- Co₂HfSi₂ (I4/mmm), Rh substituting for Si (RhSi), 1/10 substitution: HSE substitutional energy 2.29 eV